First-principles data

Task: estimate the PBEsol result for the band of the O-H stretch of weakly hydrogen-bonded OH bonded to Ga (the higher in wavenumber of 2 such; one mode per cell) on GaN(0001), with OH on three in four of the top Ga atoms and H2O on the rest (1.0 nm² cell) (remark: not checked against measurements; the slab has an unscreened polarization field; another conformer than in r2SCAN+rVV10).
Answer: I<sub>IR</sub> per cell (E ⊥ surface) 11 km/mol

Q: What does r2SCAN ΔSCF on r2SCAN+rVV10 geometries give for a Cl atom (bonded to Si) of intact adsorbed SiHCl3 on bare Al(111) (coverage 0.91 per nm²) (remark: its lab check passed, but had no case like this; partly dissociated, with a bond stretched by over 18%; at best metastable, as a reacted form is lower; a charge-transfer final state, so the main line may lie higher)?
A: The Cl 2p3/2 core-level binding energy relative to E<sub>F</sub> (calibrated against one experimental peak) is 199.20 eV.

Q: What does ωB97M-V/SMD//B3LYP-D4 give for the aqueous oxidation of the Ga-As bond of Ga(OH)2(H2O)-AsH2 (a cluster model of GaAs) by HO2⁻ (3 further explicit waters, etchant at 1 mol/L, multistep oxidation) (remark: this method missed its lab check; probably too high, as this functional overestimates saddles with a long O-O bond; includes the metal's uptake of water; the metal may hold too few waters)?
A: The electronic energy of the first transition state relative to the separated reactants (As-O forms and O-O breaks) is -2.9 kJ/mol.

Q: What does r2SCAN+rVV10 give for the band of the Si-N stretch of NH2 bonded to Si (2 modes per cell) at the reacting site before the step N-H* + SiMe3Cl → N-SiMe3* + HCl on β-Si3N4(0001) with 6.0 NH2 and 6.0 NH per nm² (1.5 nm² cell) (remark: such values missed their lab check in r2SCAN+rVV10)?
A: The position of the band's lowest-lying mode in the harmonic approximation is 833 1/cm, the highest harmonic normal-mode frequency within the band is 842 1/cm, the harmonic IR band position for out-of-plane polarization is 842 1/cm and the harmonic IR band position for light polarized parallel to the surface is 835 1/cm.

Q: What does rev-vdW-DF2 on r2SCAN+rVV10 geometries give for the reaction Si-C + H2S → Si-SH + H-C of one molecule with one Si-C bond in amorphous SiOCN with 11% H (modelled as Si40O40N18C10H14) (at one 2.03 Å bond picked for a low transition state, with the attacked Si bonded to 1 O, 1 N and 2 C, and the leaving C to 4 Si at angles of 99°, 115° and 116° to the bond) (remark: the same calculation in r2SCAN+rVV10 missed its lab check on reaction energies; the glass is a bond-switching model)?
A: The E(product) − E(empty glass) − E(free molecule) is 0.42 eV.

Q: What does r2SCAN+rVV10 on rescaled rev-vdW-DF2 geometries give for an adsorbed layer of atomic fluorine on the Co/Si-terminated CoSi(100) surface (θ_F = 5.1 atoms/nm²) (remark: the same calculation in rev-vdW-DF2 missed its lab check on pure metals; the slab may have a lower magnetic state; the clean slab may be magnetic)?
A: The reaction energy per F atom for HF(g) → F* + ½ H<sub>2</sub>(g), negative if exothermic is -1.22 eV.

Task: estimate the r2SCAN + T-matrix result for Re on In's site in ZnInGaO4 in R3m (ordered model, charge +1, 3 unpaired electrons) (remark: not checked against measurements; the defect's scattering is probably a little low; a charged defect's resonance can depend on the cell's size; leaves out scattering by the defect's spin or reorientation; the real, disordered material conducts heat much less well).
Answer: lowest resonant phonon-scattering frequency, sharp or broad, from the scattering phase shifts 2.6 THz

Q: What does r2SCAN give for an O vacancy holding one H (charge +1) in amorphous InGaZnO_x (In/Ga/Zn molar ratio 1/1/4) (remark: not checked against measurements; a learned potential made the glass; with the core hole its sign may differ; some sites include a lasting rearrangement of the glass)?
A: The 1σ scatter of initial-state O 1s core-level binding-energy shifts over 18 sites, each averaged over the O within 4 Å of the defect, with respect to the same atoms in the defect-free structure is 0.13 eV.

Task: estimate the HSE06 result for a Zr<sub>Hf</sub>-Sc<sub>Hf</sub> pair in baddeleyite-type hafnium oxide (charge 0, spin 1/2, about C1 symmetry, nucleus: Hf with 7 O at 2.03 to 2.21 Å, 2.14 Å from the atom with the most spin) (remark: the isotropic part lacks core polarization).
Answer: isotropic hyperfine coupling constant of ¹⁷⁷Hf -19.0 MHz and ¹⁷⁷Hf anisotropic hyperfine parameter b (A∥ = a + 2b) -0.80 MHz

Q: What does PBEsol ΔSCF on HSE06 geometries give for a Si atom (bonded to 1 O at 1.62 Å, 1 N at 1.75 Å and 2 Si at 2.30 to 2.39 Å; 1.8 Å from the defect's centre; 0.8 Å into the Si0.75Ge0.25 from the interface) at an N dangling bond (backed by two Si) (charge 0; spin moment 1 μB; 0.2 Å into the Si0.75Ge0.25 from the interface) in a stack of nitrided SiO<sub>2</sub> on Si<sub>0.75</sub>Ge<sub>0.25</sub>(110) pseudomorphic to Si (remark: atoms' shifts narrowly missed their lab check; one small model of the interface; the mean of any spin-split line; the defect has rebonded away from its first site; the frozen core made Si's shifts 12% too large in test molecules)?
A: The Si 2p binding energy minus its average over interior sites of the Si<sub>0.75</sub>Ge<sub>0.25</sub> without the defect is 1.19 eV.

Q: What does HSE06 on r2SCAN geometries give for a Zn atom (bonded to 4 O; 2.66 Å from the defect) at an O vacancy holding two H (charge 0; as two H on metals; the missing O was bonded to 1 In and 3 Zn; nearest metals Zn at 1.9 Å, Zn at 2.0 Å, In at 2.1 Å, Zn at 2.7 Å and Zn at 2.9 Å) in amorphous In-Zn oxide (In:Zn = 1:2) (remark: such values missed their lab check; a learned potential made the glass; the sign means little, as η is near 1)?
A: The ⁶⁷Zn quadrupole coupling constant (C_Q) is -34.6 MHz.

Q: What does ωB97X-D3(BJ) give for the post-reactive complex in the gas-phase reaction of Mo(CH<sub>2</sub>CHCH<sub>2</sub>)<sub>4</sub> with HI to give Mo(CH<sub>2</sub>CHCH<sub>2</sub>)<sub>3</sub>I and CH<sub>3</sub>CHCH<sub>2</sub> (S = 0)?
A: The entropy relative to the separated reactants at 298 K and 1 bar is -78.0 J/(mol K) and the Hirshfeld charge of the first reactant fragment is 0.21 e.

Q: What does HSE06 ΔSCF on r2SCAN+rVV10 geometries give for a surface Zr atom (bonded to 6 O, and to Cl of the adsorbate; 1.4 Å below the adsorbate-free surface's top heavy atom; one of 3 alike) beside intact adsorbed Si2Cl6 on clean (-111)-oriented monoclinic ZrO<sub>2</sub> surface (coverage 0.75 × 10¹⁴ cm⁻²) (remark: its lab check passed, but had no case like this; its calibration, in a metal, may not carry over; at best metastable, as a reacted form is lower; less sure for a transition metal in a compound)?
A: The BE(Zr 3d5/2) relative to E<sub>vac</sub> of the surface prior to adsorption (single-line experimental calibration) is 186.85 eV.

Task: estimate the binary-encounter-Bethe (BEB) theory on G0W0 levels//ωB97X-D3(BJ) result for gaseous Al(C5Me5)Me (name: methyl(pentamethylcyclopentadienyl)aluminium) (remark: not checked against measurements).
Answer: electron energy at which the ionization cross section peaks 68 eV

Task: estimate the PBEsol result for the band of the bend of OH bonded to Si (mixed with the Si-O stretch of OH bonded to Si; the 2nd highest in wavenumber of 3 such; one mode per cell) at the reacting site before the step Sn-O-H* + HfCl4 → Sn-O-HfCl3* + HCl (earlier: SnCl4 binds at O-H and loses Cl as HCl, then H2O replaces the grafted group's Cl with OH, releasing HCl (three times)) on α-cristobalite SiO<sub>2</sub>(101) with a single-silanol density of 4.9 nm⁻² (simulation cell of 1.6 nm²) (remark: not checked against measurements).
Answer: I<sub>IR</sub> per cell (E ⊥ surface) 5.7 km/mol

Q: What does harmonic transition-state theory on r2SCAN+rVV10//rev-vdW-DF2 give for Al–CH<sub>3</sub>CH(CH<sub>2</sub>)CH<sub>3</sub> bond scission in adsorbed Al(CH<sub>3</sub>CH(CH<sub>2</sub>)CH<sub>3</sub>)2(EtCp) giving Al(CH<sub>3</sub>CH(CH<sub>2</sub>)CH<sub>3</sub>)(EtCp)* + CH<sub>3</sub>CH(CH<sub>2</sub>)CH<sub>3</sub>* on NiAl(100) with Al termination (remark: the same calculation in rev-vdW-DF2 missed its lab check on barriers; no saddle was found on the path)?
A: The log10 γ at 300 °C, γ = reaction probability per gas-surface collision is 0.0.

Q: What does HSE06 on r2SCAN geometries give for an O atom (neighbours Zn at 2.02 Å (which has 3 O), Zn at 2.04 Å (4 O), In at 2.12 Å (5 O), In at 2.18 Å (5 O); 2.82 Å from the defect) at an O vacancy holding one H (charge +1; as H on metal; the missing O was bonded to 2 In and 2 Zn; nearest metals In at 1.9 Å, Zn at 2.0 Å, Zn at 2.4 Å, In at 2.6 Å and Ga at 3.5 Å) in amorphous InGaZnO_x (In/Ga/Zn molar ratio 5/1/3) (remark: such values missed their lab check; a learned potential made the glass)?
A: The C_Q (e²qQ/h) of ¹⁷O is 3.96 MHz and the quadrupolar asymmetry is 0.36.

Task: estimate the r2SCAN+rVV10 result for an isolated Hf adatom on Nb(110).
Answer: shortest adatom–Nb bond length at the saddle point of the hop with the lowest activation energy 2.60 Å, saddle-point height over the outermost atom of the clean surface, lowest-energy hopping path 1.99 Å, net atomic charge from Bader analysis at the saddle of the easiest hop 0.28 e and absolute value of the Hirshfeld-projected spin moment on the adatom, easiest-hop TS 0.00 μ_B

Task: estimate the ωB97X-D3(BJ) result for the transition state of the gas-phase insertion TaH3Cp2 + GeH2 → TaH2(GeH3)Cp2 (on the singlet potential energy surface).
Answer: interatomic distance R(Ta-H) of the cleaving bond 1.88 Å, Ta–H Mayer BO (bond being broken) 0.50, r_Ta–Ge (forming bond) 2.98 Å, Mayer bond order of the incipient Ta···Ge bond 0.65, r_Ge–H (forming bond) 1.72 Å and Mayer bond order of the incipient Ge···H bond 0.45

Q: What does r2SCAN ΔSCF on r2SCAN+rVV10 geometries give for a surface Pt atom (bonded to 9 Pt, and to F of the adsorbate; 0.1 Å above the adsorbate-free surface's top heavy atom; one of 2 alike) beside reacted XeF2 (split into Xe (on Pt) and 2 × F (on Pt)) on adsorbate-free Pt (111) facet (coverage 0.94 × 10¹⁴ cm⁻²) (remark: its lab check passed, but had no case like this; other products may be lower)?
A: The Pt 4f7/2 core-level binding energy relative to E<sub>F</sub> (calibrated against one experimental peak) is 71.49 eV, the Pt 4f7/2 binding energy shift relative to the substrate peak is 0.43 eV, the ΔBE_initial(Pt 4f7/2) vs. substrate peak is 0.34 eV and the final-state contribution to the Pt 4f7/2 core-level shift relative to the substrate peak is 0.09 eV.

Task: estimate the HSE06-D3(BJ) on r2SCAN+rVV10 geometries result for a bilayer of GaSe-type GaInSe2 (Se-In-Ga-Se from the bottom) on SnSe2 midway between AbC AccA and AbC BaaB stacking (site letters run upward, cations lowercase and anions uppercase, layers constrained to equal in-plane lattice constants) (remark: not checked against measurements).
Answer: electrostatic potential offset between vacuum plateaus (top minus bottom) 297.7 mV

Q: What does r2SCAN+rVV10 give for an isolated slab with 10 metal-atom layers built from bulk ferroelectric Pca21 Hf<sub>0.5</sub>Zr<sub>0.5</sub>O<sub>2</sub> in the (111) orientation (P ∥ c, alternating Hf/Zr planes, 4 H<sub>2</sub>O(ads) per face and 1 H⁺ moved (P+ face → P− face) per 45 Å²) (remark: not checked against measurements; some molecules are loosely bound and turn easily; sensitive to the arrangement of H; the k-mesh can miss a band edge)?
A: The depth of the bulk conduction band minimum below the vacuum level of the positive polar face is 1.34 eV and the bulk-referenced electron affinity (negative polarization face) is 0.49 eV.

Q: What does r2SCAN give for a Hf<sub>Ge</sub>-F<sub>O</sub> pair in hexagonal germanium dioxide (most stable geometry for each charge state) (remark: not checked against measurements)?
A: The lowest principal value of the defect elastic dipole, q = +1, Fermi energy at the valence-band maximum (expansion positive) is -1.1 eV, the intermediate principal value of the elastic dipole tensor (positive = expansive) for charge state +1, Fermi level at the VBM is 3.7 eV and the largest principal value of the elastic dipole tensor in charge state +1 with the Fermi level at the VBM (positive for lattice expansion) is 5.9 eV.

Q: What does BEEF-vdW on rev-vdW-DF2 geometries give for an ordered monolayer of the phosphonic acid C8H19O3P (R-PO(OH)2 → RPO3* + H2, R = octyl) on bare RuAl(110) (3.99 molecules per nm², 1 per cell) (remark: this kind of calculation missed its lab check; r2SCAN+rVV10's magnetism here may be an artefact; such changes were mostly too negative)?
A: The coating-induced work function change is -1.17 eV.

Task: estimate the r2SCAN+rVV10 result for one H2 molecule in amorphous In2O3 (at one cell's lowest site, centred 2.14 Å from the nearest atom of the undisturbed glass, closest contact H to O 1.98 Å, at rest) (remark: a learned potential made the glass; for the intact gas, which may also react with the glass).
Answer: rigid-host harmonic ω<sub>max</sub> of the guest 4170 1/cm, harmonic wavenumber ν̃ of the 2nd highest guest mode in a rigid glass matrix 730 1/cm, 3rd highest harmonic normal-mode frequency of the gas species with the glass network fixed 710 1/cm, 4th highest harmonic frequency of the guest (host atoms fixed) 630 1/cm, 5th highest harmonic frequency of the guest (host atoms fixed) 470 1/cm and 6th highest harmonic frequency of the guest (host atoms fixed) 330 1/cm

Task: estimate the optB88-vdW//rev-vdW-DF2 result for atomic O on Me-amd-precovered (2.5 nm⁻²) Rh(111) (1.57 nm² cell, Me-amd: N,N'-dimethylacetamidinate) (remark: the same calculation in rev-vdW-DF2 missed its lab check on clean surfaces).
Answer: formation energy ΔE<sub>f</sub> with respect to gaseous H<sub>2</sub>O and H<sub>2</sub> 0.10 eV

Task: estimate the LAK with a full core hole on r2SCAN geometries result for an O atom (neighbours Zn at 1.93 Å (which has 4 O), Zn at 1.98 Å (4 O), Zn at 2.03 Å (4 O), In at 2.25 Å (5 O)) in amorphous In-Zn-O with In:Zn = 1:3 (no defects, quench #7, broadening = 1 eV, energy calibrated to expt. ZnO peak) (remark: such values missed their lab check; a learned potential made the glass).
Answer: O K-edge XAS peak position (5th of 5 peaks) 547.2 eV

Task: estimate the r2SCAN result for an In atom (bonded to 6 O at 2.11 to 2.30 Å) in amorphous In-Ga-O with In:Ga = 3:1 (pristine structure from quench run 8) (remark: such values missed their lab check, which had only other elements; a learned potential made the glass).
Answer: ¹¹⁵In nuclear quadrupole coupling constant (C_Q) -131 MHz and quadrupolar asymmetry 0.56

Q: What does DD-r2SCAN give for N on P's site next to a vacancy of P in zinc-blende InP in F-43m (in its lowest form at each charge)?
A: The relaxation volume at charge +3, Fermi level at the top of the valence band is 2.7 Å3, the relaxation volume (charge state +3, electron reservoir at the CBM) is 44.8 Å3, the minimum dE_f/dε over defect orientations for biaxial tensile strain in the (001) plane, q = +3, E<sub>F</sub> at the VBM is -49 meV/%, the max. slope of formation energy vs. (001) biaxial tensile strain across orientational variants of the defect, q = +3, E<sub>F</sub> = VBM is 8 meV/%, the lowest slope of formation energy vs. tensile strain among defect orientations, uniaxial stress along [110], charge +3, Fermi level at the valence band maximum is -44 meV/% and the formation energy change per unit tensile strain under [110] uniaxial stress, highest value over orientations, q = +3, E<sub>F</sub> at the valence band maximum is 4 meV/%.

Task: estimate the LC-ωPBE-D3(BJ)/SMD//B3LYP-D4 result for the aqueous cleavage of the Si-O bond of SiF3-OAl(OH)3⁻ (a cluster model of a silicate of Al) by HF with H3O⁺ (3 further explicit waters, etchant at 1 mol/L, its parts already together, associative path) (remark: this method missed its lab check; includes the metal's uptake of water; the metal may hold too few waters; forms with a further bridge, which can be much lower, were left out).
Answer: Gibbs free energy of the third intermediate (adduct) relative to the separated reactants at 25 °C -44.3 kJ mol⁻¹, G(INT4, adduct) − G(separated reactants) at 25 °C -62.7 kJ mol⁻¹, G(TS5, Si–O cleavage) − G(separated reactants) at 25 °C -17.2 kJ mol⁻¹ and relative Gibbs energy of the post-reaction complex (25 °C, separated reactants as zero) -27.7 kJ mol⁻¹

Q: What does r2SCAN with HSE06 band edges give for the point defect Ce<sub>Al</sub> in Al<sub>7</sub>BN<sub>8</sub> in Cm (ordered alloy, Wyckoff 4b, NN: 4 N, d<sub>avg</sub> = 1.90 Å, growth limit of lowest defect formation energy, Δμ(Ce) = -1.63 eV, Δμ(Al) = -1.45 eV vs. elements) (remark: the host itself is unstable; the chemical potentials are unsure; not converged with the cell's size; not checked against measurements)?
A: The defect formation enthalpy with the Fermi energy at midgap is 2.36 eV.

Q: What does HSE06 on r2SCAN geometries give for an O atom (bonded to 3 Ga; 2.09 Å from the defect) at an O vacancy (charge 0; the missing O was bonded to 4 Ga; nearest metals Ga at 2.0 Å, Ga at 2.1 Å, Ga at 2.3 Å, Ga at 2.3 Å and Ga at 3.1 Å) in amorphous Ga2O3 (remark: such values missed their lab check; a learned potential made the glass)?
A: The C_Q (e²qQ/h) of ¹⁷O is 5.33 MHz.